{"compound": "α-alumina", "system": "(C_Al–V_Al) defect complex, charge +2, spin 2, about C1 symmetry, nucleus: O with 4 Al at 1.87 to 2.00 Å, 9.22 Å from the atom with the most spin", "method": "DD-PBE0 on HSE06 geometries", "remark": "the ground state is unsure", "isotropic ¹⁷O hyperfine coupling a [MHz]": -8.00, "axial ¹⁷O hyperfine coupling b (A∥ = a + 2b) [MHz]": -5.83, "quadrupole coupling eQVzz/h of ¹⁷O [MHz]": 3.15, "net spin on the atom (in its Voronoi cell) [electrons]": 0.132}